formula & symmetry & case & theory & remark & result & experiment \\
\hline
MoW & Cmme & neutral missing Mo atom, biaxially strained by -1.6% in the (001) plane ({110} in cubic notation), cell of 36 atoms, tungsten-rich conditions & DFT (PBEsol) & doubtful & formation energy 3.2 eV & - \\
GeO$_{4}$Si & Cmmm & (010) slab, 12.3 Å thick film & HSE06@PBE & - & calculated smallest direct gap 4.101 eV & - \\
Be$_{4}$AgLi$_{3}$P$_{4}$ & I4mm & neutral phosphorus vacancy (site 1 of 3), periodic cell with 24 atoms & DFT (PBE) & - & mean outward shift of the defect site's first shell of neighbours -0.142 Å; largest shift of a host atom 2.206 Å & - \\
Co1 Na2 O4 Ru1 & #12 & - & PET-OMat-S (machine-learned potential) & without LO-TO splitting & highest zone-center phonon 529 cm⁻¹ & - \\
GePt$_{2}$Si & P2$_{1}$/m & (010) slab, 7.3 Å thick film & optB88-vdW & - & density of states within about 0.2 eV of the Fermi level 0.382 states/eV per atom & - \\
Hf$_{3}$S$_{4}$Si$_{4}$Zr & I4mm & - & r2SCAN meta-GGA & - & calculated band gap 0.0 eV & - \\
Al$_{3}$N$_{4}$Sc & P$\bar{4}$3m & - & DFT (PBEsol) & - & density 3.323 g/cm³; mean distance to the nearest neighbour 1.933 Å; lattice constant a 4.497 Å; mean distance from Al to its 4 nearest neighbours 1.917 Å; mean distance from Sc to its 4 nearest neighbours 2.044 Å & - \\
GaIn$_{4}$P$_{5}$ & Cm & neutral In on the P site (site 1 of 5), cell size N$_{atoms}$ = 30 & r2SCAN meta-GGA & - & mean outward shift of the defect site's first shell of neighbours 0.172 Å; largest shift of a host atom 0.236 Å & - \\
NiPdSi & P$\bar{6}$2m & - & DFT (PBEsol) & - & density of states within about 0.4 eV of the Fermi level 0.234 states/eV per atom & - \\
SSb$_{4}$SeTe$_{4}$ & C2/m & two-dimensional structure, thickness of 2 layers & r2SCAN+D3(BJ) & - & ionization energy 4.8 eV & - \\
Al$_{2}$B$_{12}$CN$_{13}$ & P1 & closely spaced dopants & HSE06 hybrid DFT & - & calculated gap between filled and empty levels 2.438 eV & - \\
spinel Co$_{3}$O$_{4}$ & - & - & DFT (PBEsol) & - & largest spin moment on one atom 2.006 μB & ordered moment = 3.25 μB (for Co, 4.2 K, Co2+ site) \\